Computed values

With r2SCAN meta-GGA, we obtain for a Zn atom (neighbours O at 1.96, 1.98 and 2.03 Å; nearest metal Ga at 2.77 Å; 1.81 Å from the defect) at an O vacancy (charge +1; the missing O was bonded to 1 Ga and 2 Zn; nearest metals Ga at 1.5 Å, Zn at 1.8 Å, Zn at 2.1 Å, Zn at 3.4 Å and Ga at 3.6 Å) in a-InGaZnO4 (low density, 5.24 g/cc) (remark: not checked against measurements; a learned potential made the glass; the isotropic part lacks core polarization; this form is never the stable one in HSE06) an isotropic ⁶⁷Zn hyperfine coupling of 327 MHz, a principal ⁶⁷Zn hyperfine value (smallest in size) of 317 MHz, a principal ⁶⁷Zn hyperfine value (middle in size) of 318 MHz and a principal ⁶⁷Zn hyperfine value (largest in size) of 346 MHz.